| formula | space group | theory | result |
|---|---|---|---|
| Li3MnSc2S6 | C2/m | r2SCAN | distance between the nearest manganese and sulfur atoms 2.38 angstrom; distance between the nearest scandium and sulfur atoms 2.55 angstrom; distance between the nearest lithium and sulfur atoms 2.59 angstrom |
| monoclinic CsAc2(IO6)(O2) | #10 | r2SCAN | conduction-band density-of-states effective mass 0.93 m_0; effective DOS Nc (T = 300 K) 2.3e+19 cm^-3; energy difference between the first and second conduction bands 2.30 eV; effective hole mass 2.4 m_0; hole density-of-states effective mass 4.1 m_0; valence band effective density of states Nv at 300 K 2.1e+20 cm^-3 |